Pt4Al3GaGe4 [No. 215]; HSE06; energy of mixing from PtAlGe and PtGaGe in the F-43m structure: -0.328 meV/atom
Pt2AlGaGe2 [No. 115]; RPA@r²SCAN; energy of mixing from PtAlGe and PtGaGe in the F-43m structure: -2.633 meV/atom